* zinc phosphorus trisulfide [C2/c]: r²SCAN+rVV10 barrier to sliding 0.58 meV/Å², barrier to sliding, at the harder gap if there are two 0.58 meV/Å²
* antimony selenobromide [P321]: r²SCAN+D4 barrier to sliding 0.26 meV/Å², barrier to sliding, at the harder gap if there are two 0.38 meV/Å²
* V2AlSe4 [P21/m]: r²SCAN+rVV10 barrier to sliding 1.15 meV/Å², barrier to sliding, at the harder gap if there are two 1.15 meV/Å²